Computed values

- Ag2ZnSiO4 [Pc], Se replacing Zn, 1-in-4 replacement: HSE06 hybrid DFT (remark: doubtful: it includes the strain energy of another functional's geometry) substitution energy 4.3 eV
- Sn3Ge4Si5 [Cm], In replacing Sn (next to 2 Ge, 1 Si and 1 Sn), 1-in-6 replacement: r2SCAN meta-GGA substitution energy 0.1 eV
- Cu3Sn [P63/mmc], Hf substituting for Cu, 1 in 18: PET-MAD-S 1.6 (machine-learned potential) substitution energy 0.2 eV
- ZnAl5S8 [F-43m], Se substituting for S (next to 3 Al and 1 Zn), 1 in 32: rMS-RPBEl (remark: doubtful: it includes the strain energy of another functional's geometry) substitution energy 0.5 eV